{"compound": "otherwise H-covered Si(001)-2×1", "system": "band of the symmetric Ge-H stretch of GeH3 bonded to Sn (one mode per cell) at the reacting site after the step Ge2H6(g) → GeH3* + GeH3* (at the two atoms of one dimer (bare Si and bare Sn)), 2.4 nm² cell", "method": "GGA-PBEsol", "remark": "not checked against measurements; the product may have lower forms", "absolute IR intensity A per cell (E-field perpendicular to the surface) [km/mol]": 33}
{"compound": "a-SiO2 terminated by OH at an areal density of 4.1 nm⁻²", "system": "band of the antisymmetric C-H stretch of CH3 bonded to C (2 modes per cell) at the reacting site after the step O-H* + (O)2Hf(NEtMe)2* → (O)3Hf(NEtMe)* + HNEtMe (earlier: Hf(NEtMe)4 binds at O-H and loses NEtMe as HNEtMe, then the grafted group loses NEtMe as HNEtMe to another O-H), in-plane cell area of 1.5 nm²", "method": "rev-vdW-DF2", "remark": "not checked against measurements; one small patch, and a learned potential made the glass; the product may have lower forms", "absolute IR intensity A per cell (E-field perpendicular to the surface) [km/mol]": 20}
{"compound": "amorphous InGaZnO4 with 6.9 OH per nm²", "system": "band of the O-H stretch of OH bonded to Ga and In (one mode per cell) at the reacting site before the step O-H* + TiCl4 → O-TiCl3* + HCl, 1.2 nm² cell", "method": "GGA-PBEsol", "remark": "not checked against measurements; one small patch, and a learned potential made the glass; rough, from few k-points", "IR intensity per cell summed over both in-plane directions [km/mol]": 37}
{"compound": "otherwise Cl-covered Ge(001)-2×1", "system": "band of the Ge-Si stretch of SiH3 bonded to Ge (one mode per cell) at the reacting site after the step SiH4(g) → SiH3* + H* (at the two atoms of one dimer (bare Ge and bare Ge)), 2.6 nm² cell", "method": "GGA-PBEsol", "remark": "not checked against measurements; the product may have lower forms", "absolute IR intensity A per cell (E-field perpendicular to the surface) [km/mol]": 0.1}
{"compound": "clean Mo(110)", "system": "band of the in-plane vibration of H bonded to three Mo (the lower in wavenumber of 2 such; one mode per cell) at the reacting site after the step NMe2* → MeN=CH2* + H* (earlier: NMe2 is adsorbed alone), in-plane cell area of 1.1 nm²", "method": "rev-vdW-DF2", "remark": "not checked against measurements; the product may have lower forms", "absolute IR intensity A per cell (E-field perpendicular to the surface) [km/mol]": 0.0}
{"compound": "clean Ru(0001)", "system": "band of the Si-C stretch of CH3 bonded to Si (one mode per cell) at the reacting site after the step SiHMe3 → SiMe3* + H*, in-plane cell area of 1.0 nm²", "method": "rev-vdW-DF2", "remark": "not checked against measurements; the product may have lower forms", "absolute IR intensity A per cell (E-field perpendicular to the surface) [km/mol]": 1.9}
{"compound": "β-Si3N4(0001) with 6.0 NH2 and 6.0 NH per nm²", "system": "band of the antisymmetric Si-O stretch of O bonded to C and Si (mixed with the skeletal bend at Si bonded to C, N and two O; one mode per cell) at the reacting site after the step N-H* + Si(nPr)(OMe)3 → N-Si(nPr)(OMe)2* + MeOH, 1.5 nm² cell", "method": "r2SCAN+rVV10", "remark": "not checked against measurements; the product may have lower forms", "absolute IR intensity A per cell (E-field perpendicular to the surface) [km/mol]": 10}
{"compound": "clean Rh(111)", "system": "band of the in-plane vibration of H bonded to three Rh (mixed with the up-and-down vibration of H bonded to three Rh; the higher in wavenumber of 2 such; one mode per cell) at the reacting site after the step SiH2Cl* → SiH2* + Cl* (earlier: SiH2Cl2 dissociates at its bond to Cl), in-plane cell area of 1.0 nm²", "method": "rev-vdW-DF2", "remark": "not checked against measurements; the product may have lower forms", "absolute IR intensity A per cell (E-field perpendicular to the surface) [km/mol]": 0.4}
{"compound": "aminated monoclinic HfO2(001) bearing 3.8 μ-NH2 and 3.8 μ-OH per nm²", "system": "band of the bend of OH bonded to three Hf (mixed with the twist of NH2 bonded to two Hf; the lower in wavenumber of 2 such; one mode per cell) at the reacting site after the step N-H* + HfCl4 → N-HfCl3* + HCl, in-plane cell area of 1.1 nm²", "method": "rev-vdW-DF2", "remark": "not checked against measurements; the product may have lower forms", "absolute IR intensity A per cell (E-field perpendicular to the surface) [km/mol]": 15}
{"compound": "clean Ir(111)", "system": "band of the umbrella of CH3 bonded to Ir (one mode per cell) at the reacting site after the step SiMe3* → SiMe2* + Me* (earlier: SiMe3(NMe2) dissociates at its bond to NMe2), in-plane cell area of 1.0 nm²", "method": "GGA-PBEsol", "remark": "not checked against measurements; the product may have lower forms", "absolute IR intensity A per cell (E-field perpendicular to the surface) [km/mol]": 0.4}
{"compound": "clean GaN(10-10) slab", "system": "band of the rock of CH3 bonded to N (mixed with the antisymmetric deformation of CH3 bonded to N; the highest in wavenumber of 3 such; 4 modes per cell) at the reacting site after the step Hf(NMe2)4 → Hf(NMe2)3* + NMe2*, in-plane cell area of 1.0 nm²", "method": "GGA-PBEsol", "remark": "not checked against measurements; the product may have lower forms; rough, from few k-points", "IR intensity per cell summed over both in-plane directions [km/mol]": 11}
{"compound": "hydroxylated α-Al2O3(0001) with a bridging OH density of 15.3 nm⁻²", "system": "band of the bend of OH bonded to two Al (the highest in wavenumber of 4 such; one mode per cell) at the reacting site after the step O-H* + Si(nPr)Cl3 → O-Si(nPr)Cl2* + HCl, in-plane cell area of 1.4 nm²", "method": "GGA-PBEsol", "remark": "not checked against measurements; the product may have lower forms; rough, from few k-points", "IR intensity per cell summed over both in-plane directions [km/mol]": 440}
{"compound": "TiN(111) with a full layer of O on the sites of the next N layer and H on one O in three", "system": "band of the rock of CH3 bonded to Si (the highest in wavenumber of 3 such; 3 modes per cell) at the reacting site after the step O-H* + SiMe3(NMe2) → O-SiMe3* + HNMe2, in-plane cell area of 0.9 nm²", "method": "rev-vdW-DF2", "remark": "not checked against measurements; an idealized termination; the product may have lower forms", "absolute IR intensity A per cell (E-field perpendicular to the surface) [km/mol]": 75}
{"compound": "AlN(10-10) surface with each top-layer Al capped by one OH and each top-layer N by one H", "system": "band of the antisymmetric Al-N stretch of NH bonded to three Al (2 modes per cell) at the reacting site before the step O-H* + MoO2Cl2 → O-MoO2Cl* + HCl, in-plane cell area of 0.9 nm²", "method": "GGA-PBEsol", "remark": "not checked against measurements; less sure, as it couples to atoms that were held; rough, from few k-points", "IR intensity per cell summed over both in-plane directions [km/mol]": 260}
{"compound": "hydroxylated β-Ga2O3(010) bearing 5.8 terminal OH and 5.8 μ-OH per nm²", "system": "band of the antisymmetric Ga-O stretch of OH bonded to two Ga (mixed with the Ga-O stretch of OH bonded to Ga; 8 modes per cell), in-plane cell area of 1.4 nm²", "method": "GGA-PBEsol", "remark": "not checked against measurements; less sure, as it couples to atoms that were held; rough, from few k-points", "IR intensity per cell summed over both in-plane directions [km/mol]": 1400}